Compound	Symmetry	System	Method	Remark	Result	measured
Ca3ZrPd4	P4/mmm	Nb substituting for Zr, 1 in 4	OFR2	-	density of electronic states g(E) within roughly 0.4 eV on either side of the Fermi level 0.491 states/eV per atom	-
weberite Na2NiGaF7	-	-	r2SCAN+rVV10	not the ground state	calculated width of the largest electronic gap close to EF 3.301 eV; calculated HOMO-LUMO energy gap ΔEHL 3.301 eV	-
tetragonal KGdTe4(100) slab	P4/nbm, #125	13.5 Å slab	DFT-r2SCAN	-	surface energy σ 0.40 J/m2	-
monoclinic K2PbSnGeSe4	Cm, #8	-	DFT-HSE06	-	calculated E_gap 1.25 eV	-
VPd3	-	film, in (111) orientation,, thickness ~11 Å, Zn replacing the outermost Pd atoms	DFT-r2SCAN	-	total magnetic moment per atom 0.59 Bohr magnetons per atom	-
tetragonal La4PdAg3	P4/mmm, #123	Cd_Pd, site fraction 1/4	r2SCAN-L	-	density of electronic states g(E) within roughly 0.4 eV on either side of the Fermi level 0.986 states/eV per atom	-
orthorhombic CaPdAs2	Cmcm, #63	-	DFT-PBEsol	-	E_form -0.75 eV/atom	-
orthorhombic HgZnSSe(110) slab	P2221, #17	4.1 Å slab	DFT-HSE06	-	ionization potential (IP) 6.30 eV	-
SbP	R3m	sheet, 5 layers	rVV10	doubtful	workfunction 3.96 eV	-
hexagonal manganous oxide	P-62m, #189	-	DFT-PBEsol	-	density of electronic states g(E) within roughly 0.4 eV on either side of the Fermi level 0.760 states/eV per atom; maximum atom-resolved spin moment 3.148 μ_B	MnO (Fm-3m): ordered moment = 5 μB (for Mn, neutron diffraction)
tetragonal Ba2GeTe2F2	P-4m2, #115	neutral V_Ba, 28-atom supercell, referenced to the pure elements	r2SCAN+SOC	-	E_f 4.75 eV	-
In2Ga6Se7S	-	two-dimensional structure	DFT-HSE06	-	ionization potential (IP) 6.27 eV	-
HfTa5Mo6	Immm	-	DFT-HSE06	-	density of electronic states g(E) within roughly 0.4 eV on either side of the Fermi level 0.784 states/eV per atom	-
Sc5Al3	I4/mmm	-	DFT-HSE06	-	calculated E_gap 0.00 eV	-
Au4Cu	I4/mmm	neutral Au vacancy (next to 8 Au and 4 Cu), 25-atom cell	DFT-PBEsol	-	density of electronic states g(E) within roughly 0.4 eV on either side of the Fermi level 0.275 states/eV per atom	-
TiNb3C2As2	P3m1	(11-20) surface, 8.2 Å film	DFT-r2SCAN	-	density of electronic states g(E) within roughly 0.2 eV on either side of the Fermi level 0.517 states/eV per atom	-
orthorhombic Zr5Si2As	Fmmm, #69	neutral Si_i, 32 atoms per supercell	TASK	-	density of electronic states g(E) within roughly 0.4 eV on either side of the Fermi level 0.599 states/eV per atom	-
monoclinic CsRbTe3	Cc, #9	-	DFT-r2SCAN	-	calculated width of the largest electronic gap close to EF 0.754 eV; calculated HOMO-LUMO energy gap ΔEHL 0.754 eV	-
tetragonal MnFeRh4Al2	P4/mmm, #123	Co_Mn, site fraction 1/4	DFT-PBEsol	-	density of electronic states g(E) within roughly 0.4 eV on either side of the Fermi level 0.611 states/eV per atom; DOS spin polarization near EF -38.46 %; net spin magnetic moment per cell 33.94 μ_B; maximum atom-resolved spin moment 3.635 μ_B	-
tetragonal YZnGa2	P4/mmm, #123	-	DFT-PBEsol	-	density of electronic states g(E) within roughly 0.4 eV on either side of the Fermi level 0.341 states/eV per atom	-
tetragonal InAlS2(100) slab	I4/mcm, #140	7.8 Å slab	DFT (LDA)	-	workfunction 5.14 eV	-
ScCuSe2	P3m1	(11-20) surface, 3.9 Å film	HISS	-	ionization potential (IP) 6.25 eV	-
CaCrF5	C2/c	-	DFT-PBEsol	-	total magnetic moment per atom 0.43 Bohr magnetons per atom	-
orthorhombic Co3Cu4(110) slab	Imm2, #44	10.1 Å slab	DFT-PBEsol	-	calculated E_gap 0.00 eV	-